CH3F/Pt(111) / rev-vdW-DF2 (remark: this method missed its lab check) / E_ads (negative if bound) -0.22 eV / E_form (ref. CH4(g), HF(g), H2(g)) 0.89 eV
substrate-free Hf0.5Zr0.5O2 film with a thickness of 6 cation layers, cut parallel to the (010) plane of the polar Pca21 crystal, (1×2) surface cell, no adsorbates, polar axis along [001], Hf and Zr on alternating planes / r²SCAN+rVV10 (remark: not checked against measurements; it may have no barrier to the lower form; only metastable) / mean cation–anion bond length in cation layer 1 (numbered from the surface, average of the two faces) 2.080 Å / mean cation–anion bond length in cation layer 2 (numbered from the surface, average of the two faces) 2.137 Å / mean cation–anion bond length in cation layer 3 (numbered from the surface, average of the two faces) 2.144 Å
atomic I adsorbed on Si-terminated MnP-type RhSi(011) (axes b < a < c) / detailed balance with unit sticking on optB88-vdW//rev-vdW-DF2 (remark: the same calculation in rev-vdW-DF2 missed its lab check on binding energies) / log10 of the desorption rate constant in s⁻¹ at 200 °C -12.7 / log10 of the desorption rate constant in s⁻¹ at 300 °C -8.1 / log10 of the desorption rate constant in s⁻¹ at 400 °C -4.8
baddeleyite (zirconia), H_i–F_i complex, charge +1, spin 1/2, about C1 symmetry, nucleus: Zr with 7 O at 2.05 to 2.28 Å, 4.29 Å from the atom with the most spin / r²SCAN on HSE06 geometries / e²qQ/h (⁹¹Zr) -27.3 MHz / atomic spin population (Voronoi partitioning) 0.006 electrons